First-principles data

| Crystal | Space group | Case | Method | Remark | Result |
|---|---|---|---|---|---|
| Ga-Zn-O in the amorphous phase (Ga:Zn at. ratio 1:1) | - | O atom (bonded to 2 Ga and 2 Zn at 1.85 to 2.25 Å), defect-free, quenched sample 4 | LAK on r²SCAN geometries | such values missed their lab check; a learned potential made the glass | quadrupole coupling C_Q of ¹⁷O -3.22 MHz |
| ordered Hf0.5Zr0.5O2 | Pc | complex of a Ti dopant on a Hf site and a La dopant on a Zr site (Ti_Hf–La_Zr), an ordered alloy, in its lowest form at each charge | DD-r²SCAN | the pair may not be bound; the supercell may bias an open shell's anisotropy; not checked against measurements | slope of the formation energy with tensile biaxial strain in the (001) plane (charge -3, Fermi level at the valence band top) -296 meV/%; slope of the formation energy with tensile strain under uniaxial stress along [100] (charge -3, Fermi level at the valence band top) -16 meV/% |
| free-standing defect-free H-phase MoS2 monolayer with one Cr adatom, at 6% biaxial tensile strain | - | - | r²SCAN+rVV10 | not checked against measurements; assumes that the spin changes freely | barrier to pass through the sheet from where it lands 1.06 eV |
| beta-gallium(III) oxide | - | complex of a Mg dopant on a Ga site and a C dopant on an O site (Mg_Ga–C_O), charge 0, spin 1/2, on the O site with 3 Ga at a mean 1.91 Å and the Ga site with 6 O at a mean 2.00 Å, about C1 symmetry, nucleus: Ga with 5 O at 1.97 to 2.08 Å and 1 C at 2.02 Å, 2.02 Å from the atom with the most spin | HSE06 | - | quadrupole coupling eQVzz/h of ⁶⁹Ga -31.4 MHz; field-gradient asymmetry η 0.28; net spin on the atom (in its Voronoi cell) 0.009 electrons; net s spin on the atom (in its PAW sphere) -0.002 electrons; net p spin on the atom (in its PAW sphere) 0.001 electrons; net d spin on the atom (in its PAW sphere) 0.006 electrons |
| [TaO(H2SiO4)(OH)3(H2O)]²⁻ dissolved in water | - | distorted octahedral, singlet, ligand bound by 1 O, protonated at O ×2; ligand, in any protonation state: silicate | ωB97M-V/SMD//B3LYP-D4 with no outer waters | - | Wiberg bond order from Ta to the ligand's O 0.71; Wiberg bond order from Ta to oxo 1.59; lowest Wiberg bond order from Ta to hydroxide 0.62; highest Wiberg bond order from Ta to hydroxide 0.76; Wiberg bond order from Ta to water 0.19 |
| Mn substituting for Ni at the Σ9 (221)[1-10] symmetric tilt grain boundary in CsCl-type NiAl | - | substituting for Ni 2.8 Å from the boundary plane, one solute atom per 0.74 nm² | r2SCAN | not checked against measurements | segregation energy from a substitutional site in bulk NiAl (negative if bound) -0.17 eV |
| the gas-phase dissociative electron attachment e⁻ + SnMe2(CF3) → SnMe(CF3) + CH3⁻ | - | - | CCSD(T)//ωB97X-D3(BJ) | not checked against measurements | thermochemical threshold energy at 0 K 1.52 eV |
| α-cristobalite SiO2(101) surface with 4.9 single silanol groups/nm² | - | reaction O-SiH2I* + OH → O-SiHI* + H2O (hydrogen abstraction by a radical; following O-H* + SiH2I2 → O-SiH2I* + HI; the grafted Si is bonded to one O of the surface), 1.63 nm² cell | transition-state theory on HSE06-D3(BJ)//r²SCAN+rVV10 with a CCSD(T) cluster correction | not checked against measurements; a lower path may exist; depends by tenths of an eV on whether the radical is hydrogen-bonded; depends on whether the radical takes a hydrogen bond; the saddle may be that of another motion | log10 of the rate of crossing the barrier in s⁻¹ (from the gas at 1 Torr, per free site, 200 °C) 4.9; log10 of the rate of crossing the barrier in s⁻¹ (from the gas at 1 Torr, per free site, 300 °C) 4.8; log10 of the rate of crossing the barrier in s⁻¹ (from the gas at 1 Torr, per free site, 400 °C) 4.7; log10 of the rate constant of crossing the barrier in s⁻¹ (from the adsorbed state, 100 °C) 11.0; log10 of the rate constant of crossing the barrier in s⁻¹ (from the adsorbed state, 200 °C) 11.5; log10 of the rate constant of crossing the barrier in s⁻¹ (from the adsorbed state, 300 °C) 11.8 |
| non-crystalline InGaZnO4 | - | In atom (bonded to 5 O; 2.91 Å from the defect) at an O vacancy holding one H (charge -1; as H on metal; the missing O was bonded to 3 In; nearest metals In at 1.7 Å, In at 1.8 Å, In at 2.2 Å, Zn at 3.1 Å and In at 3.2 Å) | LAK on r²SCAN geometries | such values missed their lab check, which had only other elements; a learned potential made the glass; it may ionize in a larger cell; metals trap two of the electrons, and in HSE06 such forms are almost never as stable as charge +1 | quadrupole coupling C_Q of ¹¹⁵In -225 MHz |
| bare C54-TiSi2(001) | - | O atom (in Cl2MoO; bonded to Mo, and to Si and Ti of the surface) of reacted MoOCl4 (split into Cl2Mo (on Si and Ti), O (on Si and Ti) and 2 × Cl (on Ti)), coverage 0.64 per nm² | r²SCAN ΔSCF on r²SCAN+rVV10 geometries | its lab check passed, but had no case like this; the thin slab distorts; the surface is metastable, as it has a lower form; other products may be lower | core-level O 1s binding energy (from the Fermi level, calibrated to one measured line) 530.19 eV |
| clean Al(111) | - | band of the rock of CH3 bonded to N (mixed with the antisymmetric N-C stretch of CH3 bonded to N; the 3rd highest in wavenumber of 3 such; 7 modes per cell) at the reacting site after the step Hf(NMe2)4 → Hf(NMe2)3* + NMe2*, 1.1 nm² cell | rev-vdW-DF2 | not checked against measurements; the product may have lower forms | infrared intensity (per cell, field normal to the surface) 1.0 km/mol |
| In-Ga-Zn oxide (amorphous, 1:1:2 metal atomic ratio) | - | O atom (bonded to 4 Zn; 3.11 Å from the defect) at an O vacancy (charge +2; the missing O was bonded to 1 Ga and 3 Zn; nearest metals Zn at 1.7 Å, Zn at 2.4 Å, Ga at 2.4 Å, Zn at 3.0 Å and Ga at 3.3 Å) | LAK on r²SCAN geometries | such values missed their lab check; a learned potential made the glass; includes a lasting rearrangement of the glass; the sign means little, as η is near 1 | quadrupole coupling C_Q of ¹⁷O -1.02 MHz |